Computed values

(110) B19 IrMo surface [Pmma, no. 51], 10.6 Å film by r²SCAN (remark: doubtful: it includes the strain energy of another functional's geometry) => surface energy σ 3.22 J/m²
(010) Cu₂GeSe₃ surface [Cc, no. 9], 6.0 Å film by r2SCAN+D3(BJ)-ATM (remark: doubtful: it includes the strain energy of another functional's geometry) => surface energy σ 0.49 J/m²
(10-10) HfMoP surface [P-62m, no. 189], 17.8 Å film by PBEsol => surface energy σ 2.53 J/m²
(100) epsilon-Cu₃Sn surface [Pmmn, no. 59], 4.3 Å film by PBEsol => surface energy σ 1.09 J/m²
(110) AsNb surface [I4₁md, no. 109], 6.1 Å film by PBEsol => surface energy σ 2.13 J/m²
(001) face-centered cubic Pt surface, 11.8 Å film by PBEsol => surface energy σ 2.20 J/m² [measured: Pt (Fm-3m): mean surface energy 2.28 J/m² (polycrystal)]
BaSrHfZrO6 [I-4], (100) surface, 5.9 Å film by MACE-MPA-0 (machine-learned potential) => surface energy σ 0.90 J/m²
(11-20) AlAsGaN surface [P3m1, no. 156], 3.5 Å film by PET-MAD-S 1.6 (machine-learned potential) => surface energy σ 0.15 J/m²
(11-20) ordered Cd₀.₅Hg₀.₅Se surface [P3m1, no. 156], 8.7 Å film by PET-OMAD-S (machine-learned potential) => surface energy σ 0.22 J/m²
(11-20) NiPdSi₄ surface [R-3m, no. 166], 5.9 Å film by SevenNet-0 (machine-learned potential) => surface energy σ 0.74 J/m²
(100) Au₃CuSn₄ surface [C2/m, no. 12], 11.0 Å film by PW91 => surface energy σ 0.94 J/m²
(11-20) Al₃Co₃Ti₂ surface [R3m, no. 160], 6.9 Å film by r²SCAN (remark: doubtful: it includes the strain energy of another functional's geometry) => surface energy σ 1.39 J/m²
(010) MgSi surface [P-1, no. 2], 17.3 Å film by SevenNet-l3i5 (machine-learned potential) => surface energy σ 0.46 J/m²
cristobalite-type BAsO4 [I-4], (100) surface, 9.0 Å film by PET-OMat-S (machine-learned potential) => surface energy σ 1.33 J/m²
(110) ClINaRb surface [P4mm, no. 99], 6.5 Å film by SCAN (remark: doubtful: it includes the strain energy of another functional's geometry) => surface energy σ 0.13 J/m²
CdPb [P-6m2], (11-20) surface, 10.2 Å film by PW91 => surface energy σ 0.37 J/m²
(101) defect stannite Ga₂S₄Zn surface, 4.6 Å film by r²SCAN (remark: doubtful: it includes the strain energy of another functional's geometry) => surface energy σ 0.62 J/m²
(11-20) CHfNTi surface [R3m, no. 160], 6.3 Å film by PBEsol (remark: doubtful: it includes the strain energy of another functional's geometry) => surface energy σ 3.42 J/m²
(11-20) CHfOZr surface [R3m, no. 160], 6.5 Å film by MACE-MPA-0 (machine-learned potential) => surface energy σ 2.08 J/m²
(001) O₂Ti surface [Pnma, no. 62], 18.0 Å film by Buckingham (force field) => surface energy σ 0.74 J/m² [measured: O2Ti (rutile, P42/mnm): mean surface energy 2.2 J/m² (surface enthalpy)]
NbCo6Ge6 [P6/mmm], (10-11) surface, 11.2 Å film by PBEsol => surface energy σ 1.84 J/m²
(0001) C40 Si₂Ta surface, 13.1 Å film by PBE (remark: doubtful: it includes the strain energy of another functional's geometry) => surface energy σ 2.30 J/m²
(010) NiPdSi₂ surface [Pmn2₁, no. 31], 16.1 Å film by PBEsol => surface energy σ 1.94 J/m²
(10-10) CdI2-type PdTe₂ surface, 14.0 Å film by PBE (remark: doubtful: it includes the strain energy of another functional's geometry) => surface energy σ 0.34 J/m²
(10-10) GaN₃Sc₂ surface [P-3m1, no. 164], 10.9 Å film by PBE => surface energy σ 2.56 J/m²
(010) LuO₄Ta surface [Pc, no. 7], 15.1 Å film by PET-MAD-S 1.6 (machine-learned potential) => surface energy σ 1.05 J/m²
(100) Co₂ScSi₂ surface [I4/mmm, no. 139], 7.5 Å film by PBEsol => surface energy σ 2.55 J/m²
(110) IrO₄Sn surface [I4₁md, no. 109], 4.6 Å film by PBEsol => surface energy σ 1.55 J/m²
(100) BrClTi surface [P4/nmm, no. 129], 9.2 Å film by PBEsol (remark: doubtful: it includes the strain energy of another functional's geometry) => surface energy σ 0.25 J/m²
(10-10) NZr surface [P6₃/mmc, no. 194], 5.5 Å film by WC (remark: doubtful: it includes the strain energy of another functional's geometry) => surface energy σ 2.40 J/m²
FeB-type LaSi [Pnma], (001) surface, 11.9 Å film by r²SCAN (remark: doubtful: it includes the strain energy of another functional's geometry) => surface energy σ 1.15 J/m²
(110) Fe₂NiRu surface [P4/mmm, no. 123], 4.2 Å film by PBE => surface energy σ 2.03 J/m²